At the HISS level, CuNiIrBa (11-20) in R3m (thickness t = 8.4 Å) shows a work function Φ of 3.1 eV.
According to optB88-vdW, HfGe (0 0 1) in Fm-3m (thickness t = 5.4 Å) has an average DOS within approximately ±0.2 eV of the Fermi level of 0.365 states/eV per atom.
At the PBEsol+DMFT level, GaMn4Hf in F-43m shows a largest screened d-shell local moment in the paramagnetic phase of 0.914 Bohr magnetons and a max. instantaneous d moment of 2.220 Bohr magnetons.
According to EAM (force field), Pd3FeTi4 (1 1 0) in P4/mmm (thickness t = 6.0 Å) has a surface energy per unit area of 1.6 J m-2.
At the DFT-PBEsol level, the N_C defect (site 1 of 2) in TiNb2C3 in C2/m (1/18 substitution) shows an average DOS within approximately ±0.4 eV of the Fermi level of 0.329 states/eV per atom.
According to DFT (r2SCAN), the Sb_i⁰ defect in Ga3In4Sb7 in R3 (28-atom cell, chemical potentials of the pure elements) (remark: doubtful) has an energy of formation of 3.3 eV.
At the hybrid DFT (HSE06) level, Al2Cr in I41/amd (remark: doubtful: it includes the strain energy of another functional's geometry) shows a formation energy per atom of -0.1 eV/atom.
According to DFT (r2SCAN), InAu3Y3Mg2 in Amm2 has a volume per atom of 23 Å^3/atom.
According to r²SCAN+D3(BJ), a freestanding sheet of TiHf2Te6 in R-3 (1L) has a cleaving energy of 0.4 J m-2.
According to DFT (r2SCAN), Ti2IrPtCu2Al2 in P-4m2 has an average DOS within approximately ±0.4 eV of the Fermi level of 0.501 states/eV per atom.
At the DFT-PBEsol level, SnTiSr2O6 in Fm-3m shows an incompressibility of 171 GPa.
According to SevenNet-0 (machine-learned potential), the V_F⁰ defect in PdLiRbF6 in P312 (27-atom cell, chemical potentials of the pure elements) has an energy of formation of 2.0 eV.
According to BEEF-vdW, the V_Al⁰ defect in AlCo2Ge2 in P-3m1 (periodic cell with 30 atoms) has an average DOS within approximately ±0.4 eV of the Fermi level of 0.589 states/eV per atom.
According to MACE-MPA-0 (machine-learned potential), the Ta_Zr defect in PbZr2Ba3O9 in P-3m1 (1/6 substitution) has a ΔE_sub of 0.0 eV.
At the DFT-PBEsol level, Sn6PtSr2 (0001) in P-3m1 (thickness t = 18.0 Å) (remark: doubtful: the cells may differ in a second way, such as a distortion that only some of them made, so their differences needn't come from the stated change) shows an average DOS within approximately ±0.2 eV of the Fermi level of 0.599 states/eV per atom.
According to SOGGA, the V_Sn⁰ defect (next to 5 Ni and 1 Sn) in Sn8Ni7 in P2/m (periodic cell with 30 atoms) has an average DOS within approximately ±0.4 eV of the Fermi level of 0.504 states/eV per atom.
According to DFT-PBEsol, Sn2Pd6Si (10-10) in P-62m (thickness t = 12.0 Å) has a calculated electronic band gap of 0.0 eV.
At the DFT (r2SCAN) level, Mg3Ni2Sr in P6/mmm shows an average DOS within approximately ±0.4 eV of the Fermi level of 0.528 states/eV per atom, a polycrystalline shear modulus in the Voigt-Reuss-Hill approximation of 29.92 GPa, a polycrystalline Young's modulus (Hill) of 75.45 GPa, an elastic stiffness constant C11 of 82.34 GPa, an elastic stiffness constant C12 of 27.07 GPa and an elastic stiffness constant C13 of 41.20 GPa.
According to PET-OMat-S (machine-learned potential), Al3Cu3Pt4 in P3m1 has an elastic stiffness constant C44 of 19.81 GPa, a ν_VRH of 0.409, a polycrystalline longitudinal sound velocity of 4.114 km s⁻¹, an isotropic aggregate VS of 1.617 km s⁻¹ and a ΘD (elastic) of 217.3 K.
At the hybrid DFT (HSE06) level, IrMnCrSi (1 1 0) in F-43m (thickness t = 4.1 Å) shows a total magnetic moment per atom of 2.2 Bohr magnetons per atom.
At the HSE06+D3(BJ) level, Sn2HfS2Se4 in Cm shows a calculated electronic band gap of 0.9 eV.
At the DFT-PBEsol level, TiGeO4 in Cm shows a calculated max. energy gap near EF of 2.548 eV and a calculated energy gap between occupied and unoccupied states of 2.548 eV.
According to HISS, CdNaSbS3 (1 1 0) in C2/c (thickness t = 8.5 Å) has an E_vac − E_CBM of 4.0 eV.
According to r²SCAN+D4, Au2Yb in I4/mmm has an average DOS within approximately ±0.2 eV of the Fermi level of 0.306 states/eV per atom and a mean magnitude of the group velocity on the Fermi surface of 7.333 10⁵ m/s.